Ni2Mo3O8 in P63mc; r2SCAN+U; volume: 10.9 Å³/atom
defect chalcopyrite ZnIn2Te4; r2SCAN+rVV10; volume: 33.4 Å³/atom
InAsTe3 in Cmc21; rev-vdW-DF2; volume: 30.2 Å³/atom
Cs2LiSb in Cmcm; r2SCAN+rVV10; volume: 42.6 Å³/atom